First-principles data

The 193Ir Mössbauer spectrum of BaSr2Ir (space group Cmcm) was studied in r²SCAN+rVV10, where its isomer shift at Ir nuclei with respect to a metallic Ir absorber equals 2.24 mm/s.
Cu7Ga (space group Fm-3m) was studied in DFT-r2SCAN, where its free-carrier plasma energy without interband screening equals 7.77 eV, its energy of the lowest-lying plasmon equals 11.06 eV, its −ε1/ε2 at 633 nm equals 1.7, its solar absorptance αs (opaque) equals 21 %, its luminous transmittance of a 10 nm thick film equals 40 % and its avg. Im ε_inter for λ from 800 to 2500 nm equals 30.